Calculated properties

Q: What does DFT (r2SCAN) give for Ti5Pt6Zn in Immm?
A: The resistivity–mean free path product along the worst axis is 26.4 ×10⁻¹⁶ Ω m².

Task: estimate the r2SCAN+U result for monoclinic MgVAs₂O₇ in #14.
Answer: magnetization 0.083 T

Q: What does DFT (r2SCAN) give for tetragonal Ca₂TiRh₅B₂ in #127?
A: The reflectance (λ = 450 nm) is 48 %, the reflectance (λ = 550 nm) is 48 %, the reflectance (λ = 633 nm) is 46 % and the reflectance (λ = 650 nm) is 46 %.

Task: estimate the r2SCAN shifted to the HSE06 gap result for orthorhombic BeGeN₂ in #33.
Answer: refractive index in the long-wavelength limit 2.15, electronic part of the relative permittivity (εel) 4.64, n(589 nm) 2.19, Δn (long-wavelength limit) 0.033, Δn at 589 nm 0.036 and Abbe number Vd 43